Simulation summary

* Al1 Co1 (#221), shear plane (110), shear direction [001], constant isotropic confining pressure 4 GPa, all other stresses relaxed, stress and strain zeroed after pressurization: PBEsol shear stress (true) at 21% applied shear strain 23.5 GPa, shear stress (true) at 24.5% applied shear strain 24.4 GPa, shear stress (true) at 28% applied shear strain 24.5 GPa, shear stress (true) at 31.5% applied shear strain 24.0 GPa, shear stress (true) at 35% applied shear strain 23.0 GPa
* reaction Co(acac)2* → Co(CH3C(O)CHC(CH2)O)(acac)* + H* on Co/Si-terminated CoSi(100) precovered with 2.6 N(CH3)2 per nm², 1.56 nm² cell, acac: acetylacetonate: optB88-vdW//rev-vdW-DF2 (remark: the same calculation in rev-vdW-DF2 missed its lab check on clean surfaces' barriers) barrier height from the adsorbed reactant to the transition state 0.86 eV, transition-state level on the energy profile, with the gas-phase reactant as zero -0.64 eV, ΔΔE_TS (covered − clean, each vs. gas phase) 1.67 eV